NH4Li(NH3)4PNH2S3·NH3 (P-1); r²SCAN+rVV10; splitting of the top two valence bands: 0.00 eV
hexagonal Bi2Ge2Te5 (P-3m1); r²SCAN+rVV10; splitting of the top two valence bands: 0.19 eV
rhombohedral K2Ca(TeO3)2 (No. 166); r2SCAN; splitting of the top two valence bands: 0.21 eV
hexagonal Y2O2S (yttrium oxysulphide) (No. 194); r2SCAN; splitting of the top two valence bands: 0.00 eV
tetragonal Ca4Ti3O10 (No. 139); r2SCAN; splitting of the top two valence bands: 0.00 eV
RhGeSe (P21); r2SCAN; splitting of the top two valence bands: 0.19 eV
monoclinic K2AsS3 (No. 12); r²SCAN+rVV10; splitting of the top two valence bands: 0.00 eV
orthorhombic KBC4O8 (No. 63); r2SCAN; splitting of the top two valence bands: 0.00 eV
monoclinic Rb3NdHo2Te6 (No. 12); r²SCAN+rVV10; splitting of the top two valence bands: 0.00 eV
tetragonal Li2SiF6 (lithium hexafluorosilicate) (No. 136); r2SCAN; splitting of the top two valence bands: 0.04 eV
trigonal RaSr2O3 (No. 164); r2SCAN; splitting of the top two valence bands: 0.01 eV
AgAlSiO4 (I-4); r2SCAN; splitting of the top two valence bands: 0.47 eV
Sr3Th3UN8 (R-3m); r2SCAN; splitting of the top two valence bands: 0.00 eV
BiAlTeO6 (P-31c); r2SCAN; splitting of the top two valence bands: 1.10 eV
tetragonal Sr5Cu2O8 (No. 139); r2SCAN; splitting of the top two valence bands: 0.12 eV
trigonal GaSiO3 (No. 162); r2SCAN; splitting of the top two valence bands: 1.29 eV
rhombohedral Ac6MoO12 (No. 148); r2SCAN; splitting of the top two valence bands: 0.00 eV
orthorhombic K7NbAs4 (No. 31); r²SCAN+rVV10; splitting of the top two valence bands: 0.00 eV
triclinic C11H18Cl3N2NbO2 (No. 2); r²SCAN+rVV10; splitting of the top two valence bands: 0.00 eV
rhombohedral K2ScGaBr6 (No. 148); r²SCAN+rVV10; splitting of the top two valence bands: 1.06 eV
monoclinic K2LiCuCl6 (No. 14); r²SCAN+rVV10; splitting of the top two valence bands: 0.02 eV
monoclinic Cs2BaPb2S4 (No. 12); r²SCAN+rVV10; splitting of the top two valence bands: 0.47 eV
monoclinic C10H21Br2N3 (No. 4); r²SCAN+rVV10; splitting of the top two valence bands: 0.00 eV
rhombohedral Li4TmY3Se8 (No. 166); r2SCAN; splitting of the top two valence bands: 0.02 eV
CsCa(CO3)F (P-62m); r2SCAN; splitting of the top two valence bands: 0.68 eV
Pb2ZrF8 (Pnma); r2SCAN; splitting of the top two valence bands: 0.00 eV
Ba3SrTa2O9 (P-3m1); r2SCAN; splitting of the top two valence bands: 0.00 eV
C8H18N4O3 (C2/c); r²SCAN+rVV10; splitting of the top two valence bands: 0.00 eV
monoclinic NaGaCr2O8 (No. 12); r2SCAN; splitting of the top two valence bands: 0.16 eV
rhombohedral Tl4HoTm3S8 (No. 166); r²SCAN+rVV10; splitting of the top two valence bands: 0.85 eV
hexagonal Ca3Ge(SO4)2(OH)6·3H2O (No. 194); r2SCAN; splitting of the top two valence bands: 0.00 eV
monoclinic Pr3Si2S8Cl (No. 15); r2SCAN; splitting of the top two valence bands: 0.00 eV